Computed values

tetragonal Ru2V2Ti2ZrHf [P-4m2] by DFT-PBEsol (remark: not the ground state) -> single-crystal elastic constant C13 100.0 GPa, single-crystal elastic constant C33 249.3 GPa, single-crystal elastic constant C44 58.40 GPa, largest local spin magnetic moment μ_spin 1.683 Bohr magnetons, Poisson's ratio (Voigt–Reuss–Hill average) 0.313, polycrystalline P-wave velocity 5.181 km/s
tetragonal Rh9CrV2 [P4/mmm], in the V2CrCo9 lattice by DFT-PBEsol -> single-crystal elastic constant C13 644.9 GPa, single-crystal elastic constant C33 1124 GPa, single-crystal elastic constant C44 478.6 GPa, largest local spin magnetic moment μ_spin 0.630 Bohr magnetons, Poisson's ratio (Voigt–Reuss–Hill average) 0.304, polycrystalline P-wave velocity 9.430 km/s